optPBE-vdW run on monoclinic Al1 In2 P3 [Cm] finished: electronic density of states near the Fermi level (within about 0.2 eV) = 0.317 states/eV per atom
r2SCAN run on CsCl-type VRu, uniaxial strain ∥ [111]: +4.5% finished: electronic density of states near the Fermi level (within about 0.2 eV) = 1.587 states/eV per atom, avg. Fermi velocity vF = 3.069 10⁵ m/s, ΔE vs. the undeformed cell = 20.43 meV atom⁻¹, axial stress under uniaxial loading (tensile positive) = 10.56 GPa
rev-vdW-DF2 run on cubic Al1 Hg1 Ir1 Ti1 [F-43m] finished: electronic density of states near the Fermi level (within about 0.2 eV) = 0.510 states/eV per atom, avg. Fermi velocity vF = 2.443 10⁵ m/s
PBEsol run on tetragonal Ti1 W1 [I4/mmm] finished: electronic density of states near the Fermi level (within about 0.2 eV) = 1.393 states/eV per atom